DFT results

PBE+D3 run on Au3Cu [Pm-3m] (remark: doubtful: it includes the strain energy of another functional's geometry) finished: formation energy = -0.12 eV/atom; vs observed: Au3Cu (phase not stated): formation enthalpy = -16.1 kJ/mol (298 K)
DFT (PBE) run on MoW5 [Cmmm], (010) face, 13.5 Å thick film finished: density of states within about 0.2 eV of the Fermi energy = 0.643 states/eV per atom
rigid-ion Morse (force field) run on titanium orthosilicate [Pmn21] finished: minimum optical phonon frequency ω_min at the Γ point (imaginary modes negative) = -31.71 cm⁻¹
PET-OMat-S (machine-learned potential) run on In2CS [R3m], (11-20) face, 11.5 Å thick film finished: surface formation energy = 0.69 J/m^2
PBE+D3(BJ) run on 2H-tin disulfide, Sb atom occupying a Sn lattice site, -1.2% biaxial strain in the (0001) plane, 1/9 doping finished: cell parameter a = 3.623 angstrom, unit-cell edge length c = 5.855 angstrom, ⟨dNN⟩ (dopant site, 6-fold coordination) = 2.616 angstrom, ΔV_atom/V_atom = -0.068 %
HSE06@PBE run on Ga8Se7S [Cm], sheet, 1L (remark: doubtful) finished: conduction band minimum below the vacuum level = 3.52 eV
DFT (PBEsol) run on MgSc2V2Cd [Cmmm], (100) surface, 3.8 Å film finished: mean nearest-neighbor separation = 2.484 angstrom, film thickness (nucleus to nucleus) = 2.524 angstrom, minimum nearest-neighbour distance = 1.862 angstrom
DFT (PBEsol) run on InGaAs2, (100) film, ~12 Å thick ({11-20} of the parent hexagonal lattice) finished: conduction band minimum below the vacuum level = 4.11 eV
DFT (PBEsol) run on KCuS2 [Cmcm], (100) surface, 13.5 Å film finished: surface formation energy = 0.21 J/m^2
DFT (PBEsol) run on ScInO3 [R3c], Ti atom occupying an In lattice site, 1-in-8 replacement finished: substitutional energy = -2.93 eV
DFT (PBE) run on KScO2 [R-3m], Hf substituting for Sc, 25% Hf finished: calculated largest energy gap near the Fermi level = 3.716 eV, calculated HOMO-LUMO gap = 0.000 eV
RPBE+D3 run on CuPt-ordered AlGaAs2 [R3m], (11-20) face, 4.0 Å thick film finished: calculated band gap = 1.80 eV
MACE-MPA-0 (machine-learned potential) run on MoSiC2 [P63mc] (remark: without LO-TO splitting) finished: highest optical phonon frequency at Γ = 659 cm⁻¹
MACE-MPA-0 (machine-learned potential) run on layered hexagonal aluminum nitride, neutral interstitial Al, 48-atom simulation cell, N-rich chemical potentials (remark: doubtful) finished: energy of formation = 6.89 eV
DFT (PBE) run on In2GaAl2P5 [R3m], (11-20) face, 4.0 Å thick film finished: conduction band minimum below the vacuum level = 3.66 eV
HSE06@PBE run on BNbO4 [I41/amd], (110) surface, 4.4 Å film finished: calculated smallest direct gap = 4.620 eV
HSE06@PBE run on Ge4Si [C2/m], (100) face, H-terminated 17.4 Å slab finished: ionisation energy = 4.77 eV
DFT-LDA run on Sc4AlN5 [C2/m], neutral Sc monovacancy (site 1 of 2), simulation box of 30 atoms (remark: doubtful) finished: total spin magnetic moment of the cell = 0.036 Bohr magnetons, largest single-site spin moment (m_max) = 0.008 Bohr magnetons
PET-MAD-S 1.6 (machine-learned potential) run on Mg2Ag [I4/mmm], Sn atom occupying a Mg lattice site, 1-in-18 replacement finished: substitutional energy = 0.10 eV
r²SCAN+rVV10 run on Cd3HgZnSe5 [Cm], neutral Se monovacancy (site 6 of 6), 40-atom cell, μi = μi(pure element) (remark: doubtful: it includes the strain energy of another functional's geometry) finished: energy of formation = 1.99 eV
DFT (r2SCAN) run on LiNbO3-type lithium tantalate finished: G_VRH = 92.97 GPa, VRH Young's modulus = 226.5 GPa, stiffness matrix element C11 = 241.7 GPa, stiffness matrix element C12 = 53.46 GPa, stiffness matrix element C13 = 85.03 GPa, stiffness matrix element C33 = 285.3 GPa; vs observed: shear modulus = 92.02 GPa (trigonal, 298 K, Hill average of measured adiabatic single-crystal elastic constants), Young's modulus = 200 GPa (approximate value), C11 = 229.8 GPa (single crystal), C12 = 47 GPa (trigonal, single crystal, constant electric field), C13 = 80 GPa (trigonal, single crystal, 293 K, ultrasonic), C33 = 275 GPa (single crystal, 298 K, constant field)
DFT (r2SCAN) run on InTaS2Se2 [P21/c], (001) face, 6.3 Å thick film finished: conduction band minimum below the vacuum level = 4.99 eV
HSE06@PBE run on anatase hafnia finished: calculated smallest direct gap = 6.560 eV; vs observed: HfO2 (phase not stated): smallest direct gap = 5.9 eV
DFT (r2SCAN) run on SrAlSi [P-6m2], (11-20) surface, 6.4 Å film finished: mean nearest-neighbor separation = 2.709 angstrom, film thickness (nucleus to nucleus) = 4.585 angstrom, minimum nearest-neighbour distance = 2.404 angstrom